DFT results

Within r2SCAN on r2SCAN+rVV10 geometries, a substrate-free HfO₂ film with a thickness of 6 cation layers, cut parallel to the (010) plane of the polar Pca21 crystal (polar axis c, 2×1 cell, bare, doped with 1 Ti for Hf per 53 Å² cell, dopants in the outermost cation layer at the face with the higher vacuum level before doping) (remark: the same calculation in r2SCAN+rVV10 missed its lab check) is found to have a segregation energy from the film's middle (negative if favorable) of -0.750 eV per Ti.